First-principles data

Compound & Space group & Case & Functional & Remark & Result \\
\hline
AuCu3-type YSn3 & Pm-3m & (111) surface, 8.0 Å film & DFT-LDA & doubtful & density of states N(E) averaged over approximately E$_{F}$ ± 0.2 eV 0.360 states/eV per atom \\
Ca$_{2}$Sr$_{3}$Ba$_{4}$ & C2/m, No. 12 & (010) surface, 10.0 Å thick layer & vdW-DF3-opt2 & - & density of states N(E) averaged over approximately E$_{F}$ ± 0.2 eV 1.474 states/eV per atom \\
FeMn$_{3}$ & I4/mmm, No. 139 & - & GGA-PBEsol & doubtful & density of states N(E) averaged over approximately E$_{F}$ ± 0.2 eV 1.225 states/eV per atom; DOS spin polarization near E$_{F}$ -17.42 %; maximum atom-resolved spin moment 1.349 μ_B \\
Ba3Au2Ge4 & - & (001) film, about 9 Å thick (on the ordered crystal's own axes), with Ca for the outermost Ba & HSE06 hybrid DFT & - & density of states N(E) averaged over approximately E$_{F}$ ± 0.2 eV 0.530 states/eV per atom \\
Nb$_{6}$CN$_{2}$ & - & film, in (10-10) orientation,, thickness: approx. 9 Å, indexing: ordered cell, substitution: Ta for outermost Nb & optPBE-vdW & - & density of states N(E) averaged over approximately E$_{F}$ ± 0.2 eV 0.696 states/eV per atom \\
Sn$_{2}$Se$_{3}$ & R-3c, No. 167 & - & TM & - & density of states N(E) averaged over approximately E$_{F}$ ± 0.2 eV 0.545 states/eV per atom \\
Mg3TiRh4 & R-3m & (10-10) surface, 6.3 Å film & mBEEF & - & density of states N(E) averaged over approximately E$_{F}$ ± 0.2 eV 0.572 states/eV per atom \\
Te & Pm-3m, No. 221 & (311) surface, 9.5 Å thick layer & DFT-LDA & doubtful & density of states N(E) averaged over approximately E$_{F}$ ± 0.2 eV 0.450 states/eV per atom \\
Cu$_{2}$NiCo$_{2}$ & I4mm, No. 107 & - & GGA-PBEsol & - & density of states N(E) averaged over approximately E$_{F}$ ± 0.2 eV 0.953 states/eV per atom; DOS spin polarization near E$_{F}$ -65.19 %; G$_{H}$ 86.45 GPa; Young's modulus E in the Hill approximation 227.2 GPa; elastic stiffness constant C$_{11}$ 352.5 GPa; elastic stiffness constant C$_{12}$ 102.7 GPa \\
GaIrCaBa & R3m, No. 160 & (11-20) surface, 8.6 Å thick layer & r²SCAN+D3(BJ)-ATM+SOC & - & density of states N(E) averaged over approximately E$_{F}$ ± 0.2 eV 0.624 states/eV per atom \\
Nb$_{8}$Ge & Fmmm, No. 69 & (010) surface, 9.7 Å thick layer & HISS & - & density of states N(E) averaged over approximately E$_{F}$ ± 0.2 eV 0.727 states/eV per atom \\
Al$_{3}$Ga$_{2}$O$_{8}$ & C2/m, No. 12 & (100) surface, 9.0 Å thick layer & HISS & - & density of states N(E) averaged over approximately E$_{F}$ ± 0.2 eV 0.410 states/eV per atom \\
PdZrSi & P-62m, No. 189 & (10-10) surface, 22.8 Å thick layer & HSE06 hybrid DFT & - & density of states N(E) averaged over approximately E$_{F}$ ± 0.2 eV 0.315 states/eV per atom \\
ZrMnP & Pnma & (010) surface, 7.2 Å film & HSE12 & - & density of states N(E) averaged over approximately E$_{F}$ ± 0.2 eV 0.324 states/eV per atom; DOS spin polarization near E$_{F}$ -15.83 %; maximum atom-resolved spin moment 3.997 μ_B \\
W$_{2}$VGeSi$_{5}$ & Fmm2, No. 42 & (100) surface, 4.5 Å thick layer & r2SCAN meta-GGA & - & density of states N(E) averaged over approximately E$_{F}$ ± 0.2 eV 0.563 states/eV per atom \\
Ti$_{3}$HfC$_{2}$N$_{2}$ & R3m, No. 160 & - & optB86b-vdW & - & density of states N(E) averaged over approximately E$_{F}$ ± 0.2 eV 0.336 states/eV per atom \\